Calculated properties

RPBE on r2SCAN geometries run on Re (P63/mmc), Sb on Re's site at the I2 stacking fault on (0001) (remark: not checked against measurements; the reference site may not be converged) finished: segregation energy (on the site nearest the fault plane, negative if bound) = 0.000 eV, segregation energy (on the lowest site near the fault, negative if bound) = -0.088 eV
RPBE on r2SCAN geometries run on copper (Fm-3m), Cu-site Ga at the (111) ISF (remark: not checked against measurements) finished: segregation energy (on the site nearest the fault plane, negative if bound) = -0.048 eV